First-principles data

| Crystal | Symmetry | Theory | Result |
|---|---|---|---|
| Er3CoGaS7 | P63 | r2SCAN meta-GGA | net non-4f magnetic moment 0.00 μB per formula unit |
| Er2Y5Pd2Te2 | Imm2 | r2SCAN meta-GGA | net non-4f magnetic moment 0.77 μB per formula unit; magnetization μ₀M without 4f moments 0.030 T; percent spin polarization at the Fermi level excluding 4f moments 12 |